Computed values

Formula, Space group, Theory, ⟨d⟩ from the Mg site to its 12 NNs [Å]
Au8Zn2Mg, C2/m, GGA-PBEsol, 2.879